First-principles data

monoclinic (P21/c) HfO2 with Al on 3.12% of the cation sites and P on 3.12% of the cation sites, stress-free, one quasi-random Hf30AlPO64 cell by DFT (r2SCAN) (remark: not checked against measurements) -> short lattice constant of the pseudocubic cell 5.117 Å, intermediate pseudocubic lattice parameter 5.124 Å, longest pseudocubic lattice constant 5.328 Å
Hf0.75Zr0.25O2:Ge (6.25 cat%) in the monoclinic P21/c phase, 0 GPa, Hf23Zr7Ge2O64 quasirandom supercell, single configuration by DFT (r2SCAN) (remark: not checked against measurements) -> short lattice constant of the pseudocubic cell 5.109 Å, intermediate pseudocubic lattice parameter 5.134 Å, longest pseudocubic lattice constant 5.336 Å